Sc2IrPt (P4/mmm), (110) surface, 6.8 Å film by hybrid DFT (HSE06) => WF 3.97 eV